First-principles data

crystal	symmetry	system	functional	remark	result	lab value
orthorhombic perovskite ZnGeO3	-	-	GGA-PBEsol	-	lattice constant a 5.078 Å; lattice constant b 7.346 Å; lattice constant c 5.013 Å; density 6.606 g/cm³; mean distance to the nearest neighbour 1.921 Å; mean distance from Ge to its 6 nearest neighbours 1.913 Å	-
CdGePAs	C2	-	r²SCAN	-	lattice constant a 8.292 Å; lattice constant b 11.07 Å; lattice constant c 5.822 Å	-
RuIrCuAl	P4mm, tetragonal	Ag dopant on a Cu site, 1 out of 8	r²SCAN	-	lattice constant a 2.754 Å; lattice constant c 7.140 Å; mean distance from the doped site to its 13 nearest neighbours 2.778 Å; change in volume per atom 3.385 %	-
KNa2Au3As2	R-3m, rhombohedral	-	GGA-PBEsol	-	lattice constant a 5.759 Å; lattice constant c 19.55 Å; density 7.325 g/cm³; mean distance to the nearest neighbour 2.776 Å; mean distance from As to its 3 nearest neighbours 2.523 Å	-
Pd4GeSi3	Pm	-	r²SCAN	-	lattice constant a 5.650 Å; lattice constant b 3.455 Å; lattice constant c 6.191 Å	-
BaTa4O6	P4/mmm	-	r²SCAN	-	lattice constant a 4.187 Å; lattice constant c 8.191 Å; density 11.07 g/cm³; mean distance to the nearest neighbour 2.165 Å; mean distance from Ta to its 4 nearest neighbours 2.103 Å	-
Ca2La2Ru	P2/m, monoclinic	Ni dopant on a Ru site, 1 out of 6	r²SCAN	doubtful: the cells may differ in a second way, such as a distortion that only some of them made, so their differences needn't come from the stated change	lattice constant a 5.509 Å; lattice constant b 5.442 Å; mean distance from the doped site to its 6 nearest neighbours 2.842 Å; change in volume per atom 0.445 %	-
In3Ga5P2Sb6	Pmm2, orthorhombic	S dopant on a P site (next to 2 Ga and 2 In), 1 out of 4	r²SCAN	-	lattice constant a 4.378 Å; lattice constant b 4.341 Å; lattice constant c 24.38 Å; mean distance from the doped site to its 4 nearest neighbours 2.608 Å; change in volume per atom 0.742 %	-
CrIr3	Pm-3m, cubic	-	GGA-PBEsol	-	lattice constant a 3.777 Å; density 19.37 g/cm³; mean distance to the nearest neighbour 2.671 Å; shortest distance between two atoms 2.671 Å	a = 3.801 Å (α', ordered Cu3Au type)
CrPt6In	P4/mmm, tetragonal	-	r²SCAN	-	lattice constant a 3.957 Å; lattice constant c 7.916 Å	-
wolframite-type GaTaO4	P2/c	S substituting for O (next to 1 Ga and 2 Ta), 12.5% S	HSE	-	lattice constant a 4.793 Å; lattice constant b 5.877 Å; lattice constant c 5.053 Å; mean distance from the doped site to its 3 nearest neighbours 2.407 Å; change in volume per atom 11.02 %	-
KCN5O2	Cc, monoclinic	-	HSE	-	lattice constant a 11.57 Å; lattice constant b 5.212 Å; lattice constant c 8.794 Å; density 1.924 g/cm³; mean distance to the nearest neighbour 1.455 Å; β of the conventional cell 94.75 °	-
LaIr2Ge	I41/amd	-	r²SCAN	-	lattice constant a 4.192 Å; lattice constant c 36.06 Å	-
Bi2WO6	C2/m, monoclinic	-	GGA-PBEsol	-	lattice constant a 16.18 Å; lattice constant b 3.808 Å; lattice constant c 8.214 Å; density 9.356 g/cm³; mean distance to the nearest neighbour 2.058 Å; β of the conventional cell 101.8 °	Bi2WO6 (Pca21): density = 9.5 g/cm³
ordered CdS0.2Se0.8	I-4m2, tetragonal	Ga dopant on a Cd site (site 2 of 3), 1 out of 15	r²SCAN	-	lattice constant a 4.300 Å; lattice constant c 30.35 Å; mean distance from the doped site to its 4 nearest neighbours 2.485 Å; change in volume per atom -0.205 %	-
Zn8S3Se4Te	Pm	Br substituting for S (site 1 of 3), 1 in 6	r²SCAN	-	lattice constant a 6.941 Å; lattice constant b 4.023 Å; lattice constant c 13.13 Å; mean distance from the doped site to its 4 nearest neighbours 2.692 Å; change in volume per atom 3.090 %	-